{"formula": "CaZrPd6B", "sg": "P4mm", "xc": "PBE", "remark": "doubtful: it includes the strain energy of another functional's geometry", "heat of formation [eV per atom]": -0.63}
{"formula": "HfI8Sn", "sg": "P2, no. 3", "xc": "r2SCAN", "remark": "doubtful: it includes the strain energy of another functional's geometry", "heat of formation [eV per atom]": -0.89}